Computed values

CSi (space group P4_2/mnm), biaxially strained by -1.6% in the (001) plane by DFT-r2SCAN → unit-cell parameter a 5.203 Å, lattice parameter c 3.092 Å, ρ 3.182 g/cm³, mean nearest-neighbour distance 1.848 Å, smallest first-neighbour distance of silicon 1.848 Å, maximum distance from Si to its first-shell neighbors 1.886 Å; vs observed: unstrained CSi (phase not stated): density = 3.2 g/cm³ (fibre)